* amorphous HfO2 with 6.7 OH per nm², carrying the product of Ru(dmbd)(CO)3 → Ru(dmbd)(CO)2* + CO, reaction Ru(dmbd)(CO)2* + H2 → Ru(dmbd)(CO)(H2)* + CO, 1.19 nm² cell, gas at 10 Pa: transition-state theory on ωB97M-V//r²SCAN+rVV10 (remark: not checked against measurements; one patch of a glass that a learned potential made; the ligand could probably leave far faster unaided; the precursor's own reaction is doubtful; with estimated vibrations) log10 k_fwd (k_fwd in s⁻¹, adsorbed reactant) at 250 °C -2.4
* non-crystalline SiO2 with 4.1 surface OH groups per square nanometer, reaction O-[C3H9Si]* + LaCp3 → O-La(C5H5)2* + [C3H9Si]C5H5 (LaCp3 = tris(cyclopentadienyl)lanthanum) at a full inhibitor layer of (dimethylamino)trimethylsilane (bound by SiMe3(NMe2) + H* → SiC3H9* + C2H7N; 2.8 per nm²), less one molecule per cell,, 10 Pa gas pressure, 1.45 nm² cell: transition-state theory on rev-vdW-DF2//r²SCAN+rVV10 (remark: not checked against measurements; one patch of a glass that a learned potential made; the slab has a lower form; with estimated vibrations) log10 k_fwd (k_fwd in s⁻¹, adsorbed reactant) at 250 °C -17.7
* clean copper (111) surface, reaction Mo(C6H6)2 → Mo(C6H6)* + C6H6*, 10 Pa gas pressure, 0.88 nm² cell: transition-state theory on optB88-vdW//r²SCAN+rVV10 (remark: r2SCAN+rVV10 missed its lab check on sticking probabilities; a lower path may exist; crowded by its periodic images; with estimated vibrations) log10 k_fwd (k_fwd in s⁻¹, adsorbed reactant) at 250 °C -3.8
* bare Ru(0001), reaction Hf(MeCp)2Me2 → Hf(MeCp)Me2* + MeCp* (Hf(MeCp)2Me2 = dimethylbis(methylcyclopentadienyl)hafnium) at a full inhibitor layer of aniline (bound by aniline → C6H6N* + ½ H2; 1.9 per nm²), 1.57 nm² cell, gas at 10 Pa: transition-state theory on rev-vdW-DF2//r²SCAN+rVV10 (remark: not checked against measurements; from a constrained structure, not a true saddle; other bonds change too; with estimated vibrations) log10 k_fwd (k_fwd in s⁻¹, adsorbed reactant) at 250 °C 0.8
* bare TiN(100), reaction [C6H6N]* + RuCpEt(CO)2 → [C6H6N]Ru(C5H5)Et(CO)* + CO (RuCpEt(CO)2 = dicarbonyl(cyclopentadienyl)(ethyl)ruthenium) at a full inhibitor layer of aniline (bound by aniline → C6H6N* + ½ H2; 4.5 per nm²), less one molecule per cell,, 1.78 nm² cell, gas at 10 Pa: transition-state theory on optB88-vdW//r²SCAN+rVV10 (remark: not checked against measurements; from a constrained structure, not a true saddle; with estimated vibrations) log10 k_fwd (k_fwd in s⁻¹, adsorbed reactant) at 250 °C -19.7
* clean tungsten (110) surface, reaction MoO2Br2 → MoO2Br* + Br* at a full inhibitor layer of bis(dimethylamino)dimethylsilane (bound by SiMe2(NMe2)2 → SiC4H12N* + C2H6N*; 1.3 per nm²), 10 Pa gas pressure, 1.48 nm² cell: transition-state theory on rev-vdW-DF2//r²SCAN+rVV10 (remark: not checked against measurements; a lower path may exist; from a constrained structure, not a true saddle; the inhibitors move aside, over an unknown barrier; the top may be a constrained point on the way into the layer; with estimated vibrations) log10 k_fwd (k_fwd in s⁻¹, adsorbed reactant) at 400 °C 9.1
* amorphous Si3N4 with 4.3 NH2 and 4.3 NH per nm², reaction N-H* + Ir(MeCp)(chd) → N-Ir(MeCp)(chd·H)* (Ir(MeCp)(chd) = (1,3-cyclohexadiene)(methylcyclopentadienyl)iridium), 1.16 nm² cell, gas at 10 Pa: transition-state theory on HSE06-D3(BJ)//r²SCAN+rVV10 (remark: r2SCAN+rVV10 missed its lab check on sticking probabilities; its edge-sharing tetrahedra may be unusually reactive; one patch of a glass that a learned potential made; the saddle may be that of another motion; the slab has a lower form; with estimated vibrations) log10 k_fwd (k_fwd in s⁻¹, adsorbed reactant) at 250 °C -8.5